Compound, Case, Method, Remark, non-dissociative adsorption energy (negative if bound) [eV]
amorphous Si3N4 with 4.3×10¹⁴ cm⁻² NH2 and 4.3×10¹⁴ cm⁻² NH, "(cyclopentadienyl)trimethoxohafnium adsorbed on a full inhibitor layer of acetic acid (bound by AcOH + NH2* → C2H3O2* + NH3; 4.3 per nm²), 1.16 nm² supercell", rev-vdW-DF2//r2SCAN+rVV10, not checked against measurements; one patch of a glass that a learned potential made; the slab has a lower form, -0.60